Calculated properties

[WC] L12 PdCu3 in Pm-3m, -0.8% biaxial strain in the (001) plane: calculated band gap = 0.00 eV [expt.: unstrained PdCu3 (Fm-3m): band gap = 0 eV (a metal, no gap)]
[r2SCAN] tetragonal Ti2PtAl in P4/mmm (remark: without LO-TO splitting): top optical phonon = 321 cm⁻¹
[PBEsol] tetragonal LaBi2O4Cl in P4/mmm, on the lattice of YBi2O4Cl: mean distance to the nearest neighbour = 2.375 Å, mean distance from the La site to its 8 nearest neighbours = 2.444 Å
[PET-OMAD-S (machine-learned potential)] sulvanite Cu3NbTe4: volume = 25.3 Å³ per atom